compound  case  method  remark  smallest-magnitude principal value of the ²⁹Si hyperfine tensor [MHz]  intermediate-magnitude principal value of the ²⁹Si hyperfine tensor [MHz]  ²⁹Si A-tensor eigenvalue of greatest magnitude [MHz]
4H-carborundum  complex of carbon on the silicon site and an oxygen atom occupying a carbon lattice site (C(Si)–O(C)), 4H polytype, charge +1, spin 1/2, on the hexagonal site of C and the quasi-cubic site of Si, about Cs symmetry, nucleus: Si with 4 C at 1.88 to 1.93 Å, 3.04 Å from the atom with the most spin, mean of 2 alike  HSE06  the isotropic part lacks core polarization  -21.4  -22.3  -28.0